Calculations on RuY₃Ba (space group No. 194) with PET-OMAD-S (machine-learned potential) yield a lowest optical phonon at the zone centre (negative if imaginary) of 45.52 cm⁻¹.
With DFT-PBEsol, we obtain for Ca3AuSn3Ge2 (space group P-62m) a lowest optical phonon at the zone centre (negative if imaginary) of 43.74 cm⁻¹.
With PET-OMat-S (machine-learned potential), we obtain for GaAu₂BaGe (space group No. 129) a lowest optical phonon at the zone centre (negative if imaginary) of 23.43 cm⁻¹.
With SevenNet-0 (machine-learned potential), we obtain for TaCo2Ni (space group I-4m2) a lowest optical phonon at the zone centre (negative if imaginary) of 132.7 cm⁻¹.
Calculations on NbV4W5 (space group P4/mmm) with SevenNet-0 (machine-learned potential) yield a lowest optical phonon at the zone centre (negative if imaginary) of 32.98 cm⁻¹.
Calculations on Ge₉C (space group No. 8) with DFT-PBEsol yield a lowest optical phonon at the zone centre (negative if imaginary) of 67.30 cm⁻¹.
Calculations on TlHClBr (space group Cm) with DFT-PBEsol yield a lowest optical phonon at the zone centre (negative if imaginary) of 58.82 cm⁻¹.
Calculations on Zn₆HfSc₅ (space group No. 65) with DFT-PBEsol yield a lowest optical phonon at the zone centre (negative if imaginary) of 54.70 cm⁻¹.
Calculations on Zn₂CdMg₂Se₅ (space group No. 119) with PET-OMat-S (machine-learned potential) yield a lowest optical phonon at the zone centre (negative if imaginary) of 41.49 cm⁻¹.
Calculations on GaCuRhTa (space group No. 216) with SevenNet-l3i5+D3(BJ) (machine-learned potential) yield a lowest optical phonon at the zone centre (negative if imaginary) of 124.9 cm⁻¹.
Calculations on In₂FeSe₄ (space group No. 121) with PET-OMat-S (machine-learned potential) yield a lowest optical phonon at the zone centre (negative if imaginary) of 60.25 cm⁻¹.
With MACE-MPA-0 (machine-learned potential), we obtain for CuNi₃Co₂ (space group No. 164) a lowest optical phonon at the zone centre (negative if imaginary) of 111.3 cm⁻¹.
Calculations on Ir₂Y₃Mg (space group No. 123) with DFT-PBEsol yield a lowest optical phonon at the zone centre (negative if imaginary) of 62.98 cm⁻¹.
With DFT-PBEsol, we obtain for ZnNbSc₂ (space group No. 123) a lowest optical phonon at the zone centre (negative if imaginary) of 119.0 cm⁻¹.
Calculations on Ni₂GeSi (space group No. 11) with DFT-PBEsol yield a lowest optical phonon at the zone centre (negative if imaginary) of 127.1 cm⁻¹.
With DFT-PBEsol, we obtain for AlIrBaO₆ (space group No. 149) a lowest optical phonon at the zone centre (negative if imaginary) of 82.75 cm⁻¹.
With DFT-PBEsol, we obtain for CuNi₄Co (space group No. 123) a lowest optical phonon at the zone centre (negative if imaginary) of 114.6 cm⁻¹.
Calculations on Mo₄W₅Nb (space group No. 123) with MACE-MPA-0 (machine-learned potential) yield a lowest optical phonon at the zone centre (negative if imaginary) of 55.45 cm⁻¹.
Calculations on La₂CaTe₃ (space group No. 164) with PET-OMAD-S (machine-learned potential) yield a lowest optical phonon at the zone centre (negative if imaginary) of 71.01 cm⁻¹.
With PET-OMat-S (machine-learned potential), we obtain for Cu₃La₂Ca (space group No. 123) a lowest optical phonon at the zone centre (negative if imaginary) of 43.58 cm⁻¹.
Calculations on IrNb₈ (space group No. 139) with PET-OMAD-S (machine-learned potential) yield a lowest optical phonon at the zone centre (negative if imaginary) of 94.29 cm⁻¹.
Calculations on La5Ir2Zn5 (space group C2/m) with DFT-PBEsol yield a lowest optical phonon at the zone centre (negative if imaginary) of 44.07 cm⁻¹.
Calculations on Al₄CoTi (space group No. 38) with EAM (force field) yield a lowest optical phonon at the zone centre (negative if imaginary) of 149.1 cm⁻¹.
Calculations on MoCr8 (space group I4/mmm) with PET-OMat-S (machine-learned potential) yield a lowest optical phonon at the zone centre (negative if imaginary) of 157.9 cm⁻¹.
With PET-MAD-S 1.6+D3(BJ) (machine-learned potential), we obtain for PbLi₂Na₂Sb₂ (space group No. 166) a lowest optical phonon at the zone centre (negative if imaginary) of 41.39 cm⁻¹.
With PET-OMat-S (machine-learned potential), we obtain for Cu₈AgPt₃ (space group No. 12) a lowest optical phonon at the zone centre (negative if imaginary) of 55.58 cm⁻¹.
Calculations on Sc2RuSn (space group P4/mmm) with DFT-PBEsol yield a lowest optical phonon at the zone centre (negative if imaginary) of 99.77 cm⁻¹.
Calculations on CaNiSi2 (space group P63/mmc) with DFT-PBEsol yield a lowest optical phonon at the zone centre (negative if imaginary) of 91.54 cm⁻¹.
Calculations on Ir₂Hf₂Ca (space group No. 139) with DFT-PBEsol yield a lowest optical phonon at the zone centre (negative if imaginary) of 106.1 cm⁻¹.
Calculations on CuPd₈ (space group No. 139) with PET-OMat-S (machine-learned potential) yield a lowest optical phonon at the zone centre (negative if imaginary) of 111.3 cm⁻¹.
With SevenNet-l3i5 (machine-learned potential), we obtain for Co₂La₄Mg₃ (space group No. 10) a lowest optical phonon at the zone centre (negative if imaginary) of 29.57 cm⁻¹.
Calculations on MnFe8 (space group I4/mmm) with DFT-PBEsol yield a lowest optical phonon at the zone centre (negative if imaginary) of 152.9 cm⁻¹.